gas-phase ligand exchange between RuF5 and SiH2Cl2 to form RuHF4 and SiHCl2F
functional: PW6B95-D3(BJ)//ωB97X-D3(BJ)
remark: not checked against measurements
quartet-path enthalpy barrier at 298 K measured from the separated reactants: -53.6 kJ/mol

gas-phase reaction Si(NMe2)4 → SiH(NMe2)3 + MeN=CH2
functional: ωB97M(2)//PBE0-D3(BJ)
remark: not checked against measurements
one-step enthalpy of the transition state relative to the reactants at 298 K: 335.3 kJ/mol

gas-phase reaction MoH2Cp2 + Si(OH)(OSiH3)3 → MoHCp2(OH) + SiH(OSiH3)3, second reactant: a molecular model of a lone silanol; surface modeled: silica
functional: ωB97M-V//ωB97X-D3(BJ)
remark: not checked against measurements
activation enthalpy at 298 K relative to the separated reactants on the singlet surface: 179.4 kJ/mol

gas-phase reaction WOBr4 + SiH4 → W(O)HBr3 + SiH3Br
functional: ωB97M-V//PBE0-D3(BJ) in PySCF
remark: not checked against measurements
enthalpy of activation at 298 K (one step, relative to separated reactants): 70.0 kJ/mol

gas-phase reaction Ga(NEt2) → GaH + EtN=CHMe
functional: PBE0-D3(BJ)
remark: not checked against measurements; the saddle lies below the separated products
one-step enthalpy of the transition state relative to the reactants at 298 K: 130.4 kJ/mol
single-step entropy of activation, ΔS‡, at 298 K and 1 bar: 13 J/(mol K)

gas-phase reaction Mo(MeCp)(CO)2(NO) + NH3 → Mo(NH2)(CO)2(NO) + MeCpH
functional: CCSD(T)//PBE0-D3(BJ)
remark: not checked against measurements; the saddle lies below the separated products; the barrier from the reactants' complex may be much higher
enthalpy of activation at 298 K (one step, relative to separated reactants): 159.1 kJ/mol

gas-phase reaction Rh(Me-amd)(CO)2 + H2 → RhH(CO)2 + HMe-amd, Me-amd: N,N'-dimethylacetamidinato
functional: ωB97M-V//PBE0-D3(BJ)
remark: not checked against measurements; the saddle lies below the separated products; a lower saddle may have been missed; oxidative addition wasn't searched
enthalpy of activation at 298 K (one step, relative to separated reactants): 75.4 kJ/mol
Gibbs free energy of activation at 298 K and 1 bar (one step, relative to separated reactants): 113 kJ/mol
Gibbs free energy of activation at 500 K and 1 bar (one step, relative to separated reactants): 138 kJ/mol
Gibbs free energy of activation at 700 K and 1 bar (one step, relative to separated reactants): 164 kJ/mol

gas-phase reaction Al(N(CH3)2)3 → AlH(N(CH3)2)2 + CH3NCH2
functional: RPBE//PBE0-D3(BJ)
remark: the same calculation in ωB97M-V missed its lab check on main-group barriers
Eyring activation enthalpy at 298 K (single step): 157.4 kJ/mol

gas-phase protolysis Ni(CH2CHCH2)Cp + CH3OH → Ni(CH2CHCH2)(CH3O) + CpH
functional: r2SCAN-D4//ωB97X-D3(BJ)
remark: the same calculation in ωB97M-V missed its lab check on activation energies; the saddle lies below the separated products
activation enthalpy at 298 K relative to the separated reactants on the singlet surface: 66.3 kJ/mol

the gas-phase reaction Ru(tmm)(CO)2 + C6H5OH → RuH(OC6H5)(tmm)(CO)2, second reactant: a molecular model of a phenolic hydroxyl; surface modeled: an oxidised carbon mask, or a resist; tmm: trimethylenemethane
functional: r2SCAN-D4//ωB97X-D3(BJ)
remark: not checked against measurements
activation enthalpy at 298 K relative to the separated reactants on the triplet surface: 183.3 kJ/mol

gas-phase reaction In(OiPr) → In(OH) + propene
functional: CCSD(T)//PBE0-D3(BJ)
remark: not checked against measurements
one-step enthalpy of the transition state relative to the reactants at 298 K: 258.5 kJ/mol

gas-phase protolysis Rh(MeCp)(chd) + HCl → Rh(chd)Cl + MeCpH, MeCpH: 1-methylcyclopentadiene, chd: 1,3-cyclohexadiene
functional: ωB97M-V//ωB97X-D3(BJ)
remark: this method missed its lab check on activation energies; the saddle lies below the separated products
activation enthalpy at 298 K relative to the separated reactants on the singlet surface: 88.6 kJ/mol

gas-phase reaction TeH(tBu) → Te + isobutane
functional: CCSD(T)//PBE0-D3(BJ)
remark: not checked against measurements; the products need a change of spin
one-step enthalpy of the transition state relative to the reactants at 298 K: 160.2 kJ/mol

gas-phase ligand exchange between AlH(CH3)2 and SiH2Cl2 to form AlH(CH3)Cl and SiH2ClCH3
functional: CCSD(T)//ωB97X-D3(BJ)
remark: not checked against measurements
activation enthalpy at 298 K relative to the separated reactants on the singlet surface: 70.6 kJ/mol

gas-phase reaction GeCl3(OEt) → GeCl3(OH) + C2H4
functional: ωB97M(2)//PBE0-D3(BJ)
remark: not checked against measurements
one-step enthalpy of the transition state relative to the reactants at 298 K: 244.5 kJ/mol

protolytic elimination of CH3CHCH2 from Pt(CH2CHCH2)2 + CH3OH to form Pt(CH2CHCH2)(CH3O) in the gas phase
functional: r2SCAN-D4//ωB97X-D3(BJ)
remark: the same calculation in ωB97M-V missed its lab check on activation energies; the saddle lies below the separated products
activation enthalpy at 298 K relative to the separated reactants on the singlet surface: 37.7 kJ/mol

gas-phase reaction Mo(CO)5 + Si(OH)(NH2)3 → MoH(OSi(NH2)3)(CO)5, second reactant: a molecular model of a silanol on nitride; surface modeled: silicon nitride
functional: PBE0-D3(BJ)//ωB97X-D3(BJ)
remark: not checked against measurements
activation enthalpy at 298 K relative to the separated reactants on the singlet surface: 83.4 kJ/mol

gas-phase reaction AlMe2(OiPr) + H2O → AlMe(OH)(OiPr) + CH4
functional: PBE0-D3(BJ)
remark: not checked against measurements; the reactants first form a complex; the barrier from the reactants' complex may be much higher
enthalpy of activation at 298 K (one step, relative to separated reactants): -15.4 kJ/mol
ΔS‡ (298 K, 1 bar), one step, relative to separated reactants: -155 J/(mol K)

the gas-phase oxidative addition CuCl + H2 → CuH2Cl
functional: PW6B95-D3(BJ)//ωB97X-D3(BJ)
remark: the same calculation in ωB97M-V missed its lab check on activation energies
activation enthalpy at 298 K relative to the separated reactants on the triplet surface: 319.3 kJ/mol

gas-phase reaction AlMe2(tBu) → AlHMe2 + Me2C=CH2
functional: PBE0-D3(BJ)
remark: the same calculation in ωB97M-V missed its lab check
one-step enthalpy of the transition state relative to the reactants at 298 K: 117.4 kJ/mol
single-step entropy of activation, ΔS‡, at 298 K and 1 bar: -31 J/(mol K)

the gas-phase silylation Ni(acac)2 + SiH4 → Ni(SiH3)(acac) + Hacac, Hacac: acetylacetone (enol), acac: acetylacetonate
functional: ωB97M-V//ωB97X-D3(BJ) (ωB97X-V for some structures)
remark: not checked against measurements; the saddle lies below the separated products; a ground state's spin is unsure
activation enthalpy at 298 K relative to the separated reactants on the triplet surface: 140.9 kJ/mol

gas-phase reaction SiCl3OCH(CH3)2 → CH3CHCH2 + SiCl3OH
functional: PBE0-D3(BJ)
remark: the same calculation in ωB97M-V missed its lab check on main-group barriers
Eyring activation enthalpy at 298 K (single step): 215.7 kJ/mol
single-step activation entropy at 298 K and 1 bar: 11 J/(mol K)

the gas-phase reaction SiH4 → SiH2 + H2
functional: rev-vdW-DF2//PBE0-D3(BJ)
remark: the same calculation in ωB97M-V missed its lab check on main-group barriers; the saddle lies below the separated products
Eyring activation enthalpy at 298 K (single step): 207.6 kJ/mol

the gas-phase reaction MoCp2H2 + NH3 → MoCpH2(NH2) + CpH
functional: ωB97M-V//PBE0-D3(BJ)
remark: not checked against measurements; the barrier from the reactants' complex may be much higher
enthalpy of activation at 298 K (one step, relative to separated reactants): 223.3 kJ/mol
Gibbs free energy of activation at 298 K and 1 bar (one step, relative to separated reactants): 268 kJ/mol
Gibbs free energy of activation at 500 K and 1 bar (one step, relative to separated reactants): 299 kJ/mol
Gibbs free energy of activation at 700 K and 1 bar (one step, relative to separated reactants): 329 kJ/mol

gas-phase abstraction Co(tmeda)Cl2 + CH3 → Co(CH3N(CH3)CH2CHN(CH3)CH3)Cl2 + CH4, tmeda: tetramethylethylenediamine
functional: PBE0-D3(BJ)//ωB97X-D3(BJ)
remark: the same calculation in ωB97M-V missed its lab check on activation energies; spin-contaminated
activation enthalpy at 298 K relative to the separated reactants on the triplet surface: 24.5 kJ/mol

gas-phase reaction AsH2(vinyl) → AsH3 + C2H2
functional: r2SCAN-D4//PBE0-D3(BJ)
remark: not checked against measurements
one-step enthalpy of the transition state relative to the reactants at 298 K: 347.6 kJ/mol

gas-phase reaction Y(OEt)3 + NH3 → Y(NH2)(OEt)2 + EtOH
functional: ωB97M-V//PBE0-D3(BJ)
remark: not checked against measurements; the saddle lies below the separated products; the reactants first form a complex; the barrier from the reactants' complex may be much higher
enthalpy of activation at 298 K (one step, relative to separated reactants): -26.9 kJ/mol
Gibbs free energy of activation at 298 K and 1 bar (one step, relative to separated reactants): 25 kJ/mol
Gibbs free energy of activation at 500 K and 1 bar (one step, relative to separated reactants): 60 kJ/mol
Gibbs free energy of activation at 700 K and 1 bar (one step, relative to separated reactants): 96 kJ/mol

gas-phase reaction CH3CH2OH + SiF(OSiH3)3 → HF + Si(OSiH3)3(OCH2CH3), second reactant: a molecular model of a fluoride; surface modeled: silica
functional: PBE0-D3(BJ)//ωB97X-D3(BJ)
remark: not checked against measurements
activation enthalpy at 298 K relative to the separated reactants on the singlet surface: 74.0 kJ/mol

gas-phase ligand exchange between SiH3N(CH3)2 and AlCl3 to form SiH2ClN(CH3)2 and AlHCl2
functional: ωB97M-V//ωB97X-D3(BJ)
remark: not checked against measurements; the saddle lies below the separated products
activation enthalpy at 298 K relative to the separated reactants on the singlet surface: 20.2 kJ/mol

the gas-phase protolysis SiH3N(CH3)2 + HI → SiH2IN(CH3)2 + H2
functional: CCSD(T)//ωB97X-D3(BJ)
remark: the same calculation in ωB97M-V missed its lab check on activation energies; its basis overbinds saddles with such heavy atoms, so the barrier is probably too low
activation enthalpy at 298 K relative to the separated reactants on the singlet surface: 110.3 kJ/mol

gas-phase reaction InH2(vinyl) → InH + C2H4
functional: PBE0-D3(BJ)
remark: not checked against measurements
one-step enthalpy of the transition state relative to the reactants at 298 K: 212.7 kJ/mol
single-step entropy of activation, ΔS‡, at 298 K and 1 bar: 4 J/(mol K)

protolytic elimination of HCl from SnCl4 + CH3OH to form Sn(CH3O)Cl3 in the gas phase
functional: ωB97M-V//ωB97X-D3(BJ)
remark: this method missed its lab check on activation energies; the saddle lies below the separated products
activation enthalpy at 298 K relative to the separated reactants on the singlet surface: 46.8 kJ/mol